Q: What does DFT (r2SCAN) give for Si<sub>3</sub>Ge<sub>5</sub> (Cm, No. 8) (remark: doubtful)?
A: The alloy formation energy referenced to the P63/mmc phases of silicon and germanium is 12.91 meV/atom.

Q: What does TM give for SiGe<sub>7</sub> (Cm, No. 8) (remark: doubtful: it includes the strain energy of another functional's geometry)?
A: The alloy formation energy referenced to the P63/mmc phases of silicon and germanium is 5.775 meV/atom.

Task: estimate the GFN1-xTB (tight binding) result for Si<sub>7</sub>Ge (Cm, No. 8).
Answer: alloy formation energy referenced to the P63/mmc phases of silicon and germanium -50.14 meV/atom